With r2SCAN+rVV10, we obtain for the band of the C-C stretch of CH3 bonded to C (one mode per cell) at the reacting site after the step O-MoCl4* + AlEt3 → O-MoEtCl3* + AlEt2Cl (earlier: MoCl5 binds at O-H and loses Cl as HCl) on SiO2(101) (α-cristobalite, 4.9 single silanols/nm²) (simulation cell of 1.6 nm²) (remark: not checked against measurements; the product may have lower forms) an infrared intensity (per cell, field normal to the surface) of 5.1 km/mol.

With rev-vdW-DF2, we obtain for an ordered monolayer of the carboxylic acid C8H8O2 (R-COOH → RCOO* + H*, R = benzyl, H* on a surface anion) on pristine (10-10) face of AlN (2-molecule cell, 4.32 molecules/nm²) (remark: this kind of calculation missed its lab check; such changes were mostly too negative) a change in work function on coating (the step in the vacuum level, with no band bending) of -0.78 eV.

With LAK on r2SCAN geometries, we obtain for an O atom (bonded to 3 Ga; 3.72 Å from the defect) at an O vacancy holding one H (charge -1; as H on metal; the missing O was bonded to 3 Ga; nearest metals Ga at 1.6 Å, Ga at 1.9 Å, Ga at 2.1 Å, Ga at 3.2 Å and Ga at 3.4 Å) in Ga2O3 (amorphous) (remark: such values missed their lab check; a learned potential made the glass; metals trap two of the electrons) a quadrupole coupling C_Q of ¹⁷O of 5.25 MHz.

Calculations on the transition state of the gas-phase abstraction Rh(EtCp)(CO)2 + H → Rh(cyclo[C(CH2CH2)CHCHCHCH])(CO)2 + H2 (doublet path) with ωB97X-D3(BJ) yield a C-H distance (breaking bond) of 1.40 Å, a C-H Mayer bond order (breaking bond) of 0.43, a H-H distance (forming bond) of 0.92 Å and a H-H Mayer bond order (forming bond) of 0.57.

With ωB97M-V/SMD//B3LYP-D4, we obtain for Si-O cleavage by H2PO4⁻(aq) in a borosilicate glass model (cluster: Si(OH)3-OB(OH)3⁻) (microsolvated by 3 extra waters, 1 mol/L etchant, associative route) (remark: this method missed its lab check; continuum solvation is poor at so high a charge) a Gibbs energy of the reactant complex relative to the separated reactants (25 °C) of -5.3 kJ/mol, a Gibbs energy of the first transition state relative to the separated reactants (Si-O forms and H transfer, 25 °C) of 46.6 kJ/mol, a Gibbs energy of the intermediate relative to the separated reactants (adduct, 25 °C) of 32.6 kJ/mol, a Gibbs energy of the second transition state relative to the separated reactants (Si-O breaks, 25 °C) of 33.0 kJ/mol and a Gibbs energy of the product complex relative to the separated reactants (25 °C) of 8.6 kJ/mol.

With harmonic transition-state theory on r2SCAN+rVV10//rev-vdW-DF2, we obtain for the reaction Al(N(CH3)2)3Cl* → Al(N(CH3)2)3* + Cl* on Al/Ru-terminated RuAl(110) (remark: the same calculation in rev-vdW-DF2 missed its lab check on barriers; the slab's lower magnetic state isn't used) a log10 of the forward rate constant in s⁻¹ (200 °C) of 7.8, a log10 of the forward rate constant in s⁻¹ (300 °C) of 8.8, a log10 of the forward rate constant in s⁻¹ (400 °C) of 9.5 and a log10 of the backward rate constant in s⁻¹ (300 °C, per site at unit coverages) of 5.0.

With r2SCAN+rVV10, we obtain for a GaAs(110) slab with 8.9 HBr per nm² adsorbed on its originally bare surface (cell area 1.35 nm²) (remark: a rebuilt layer, which a real surface needn't reach; from a provisional projection) a mean ICOHP of the intact back bonds to As before the modification (surface Ga bonded to 1 Br of the added atoms) of -5.12 eV and a mean ICOHP of the intact back bonds to As after the modification (surface Ga bonded to 1 Br of the added atoms) of -4.97 eV.

With r2SCAN on HSE06 geometries, we obtain for the carbon–zirconium complex (C_Al–Zr_Al) in alpha-Al2O3 (charge +1, spin 1/2, about C3 symmetry, nucleus: Al with 6 O at 1.82 to 2.14 Å, 3.19 Å from the atom with the most spin, mean of 3 alike) (remark: this charge is never the stable one; the isotropic part lacks core polarization) an isotropic ²⁷Al hyperfine coupling a of 12.7 MHz and an axial ²⁷Al hyperfine coupling b (A∥ = a + 2b) of 1.36 MHz.